Calculated properties

At the r2SCAN meta-GGA level, AlSiCN in Pca21 shows a net magnetic moment of 0.00 μB/atom. At the r²SCAN+rVV10 level, YSc₂Te₄ in C2/m, #12 shows a net magnetic moment of 0.00 μB/atom. According to r2SCAN meta-GGA, KTaB₂O₆ in Pmn2₁, #31 has a net magnetic moment of 0.00 μB/atom. According to r2SCAN meta-GGA, Tl₃Cu₃Ta₂S₈ in C2, #5 has a net magnetic moment of 0.00 μB/atom. At the r²SCAN+U level, MnUO4 in Imma shows a net magnetic moment of 0.83 μB/atom. At the r2SCAN meta-GGA level, HgCd2Te3 in Cc shows a net magnetic moment of 0.00 μB/atom. Experimentally, YCo (amorphous) has a saturation moment per atom of 0.3 μB (film, 4.2 K). According to r2SCAN meta-GGA, CrB-type YCo in Cmcm, #63 has a net magnetic moment of 0.00 μB/atom. At the HSE06 hybrid DFT level, Ba₃W₂O₉ in C2/c, #15 shows a net magnetic moment of 0.00 μB/atom. At the r2SCAN meta-GGA level, RuCu2Al7 in P4/mnc shows a net magnetic moment of 0.00 μB/atom. According to r2SCAN meta-GGA, Y2MoO6 in C2/c has a net magnetic moment of 0.00 μB/atom. According to HSE06 hybrid DFT, double perovskite Ba₂SmSbO₆ (remark: 4f moments left out) has a net magnetic moment of 0.00 μB/atom. At the r2SCAN meta-GGA level, MgCdSi₂P₄ in I-4, #82 shows a net magnetic moment of 0.00 μB/atom. At the r²SCAN+rVV10 level, Dy₂TeSe₂ in Immm, #71 (remark: 4f moments left out) shows a net magnetic moment of 0.00 μB/atom. At the r2SCAN meta-GGA level, tetradymite-type Sb2Te2S in R-3m shows a net magnetic moment of 0.00 μB/atom. At the r²SCAN+rVV10 level, PdPtTe in P4/nmm, #129 shows a net magnetic moment of 0.00 μB/atom. At the r2SCAN meta-GGA level, Ba4Fe2Se4I5 in I4/m shows a net magnetic moment of 0.00 μB/atom. At the r2SCAN meta-GGA level, Fe₃Ni₁₃ in Im-3m, #229 shows a net magnetic moment of 1.16 μB/atom. According to r2SCAN meta-GGA, Mo₇B₃ in P6₃mc, #186 has a net magnetic moment of 0.00 μB/atom. At the r2SCAN meta-GGA level, Gd₃In₅O₁₂ in Ia-3d, #230 (remark: the magnetic order is undecided) shows a net magnetic moment of 1.05 μB/atom. According to r²SCAN+U, Au₁₁V₆O₂₆ in P-1, #2 (remark: the magnetic order is undecided) has a net magnetic moment of 0.02 μB/atom. According to r2SCAN meta-GGA, BaCu3Se3 in Pm-3n has a net magnetic moment of 0.00 μB/atom. According to r²SCAN+U, Ni₅GeO₄(BO₃)₂ in Pnma, #62 has a net magnetic moment of 0.00 μB/atom. According to optB86b-vdW, ZrSnSe₄ in Imm2, #44 has a net magnetic moment of 0.00 μB/atom. According to rev-vdW-DF2, beta-GaS in P63/mmc has a net magnetic moment of 0.00 μB/atom.